Simulation summary

formula  symmetry  case  functional  remark  result
C24H20O4  No. 14  under an applied pressure of 2 GPa  r2SCAN+D3(BJ)  doubtful: two programs disagree under rVV10  relative change in volume ΔV/V0 -10.45 %
CrMnPt4Al2  P4/mmm  -  OFR2  not the ground state  volume per atom 14.3 Å³ per atom
Ti2Mo5  No. 12  -  EAM (force field)  -  K0 204 GPa
Magnéli phase W10O29  -  [001]–[010] shear strain: +1.2%  DFT-r2SCAN  -  minimum first-shell distance around O 1.745 angstrom